DFT results

Within r2SCAN+rVV10, the (01-18) surface of Pb3SnTe4 (R-3m) is found to have an ionization potential (IP) of 4.57 eV. Within r2SCAN, Zr2Ta3Ge4 (Pnma) is found to have a total magnetic moment per atom of 0.00 μB per atom.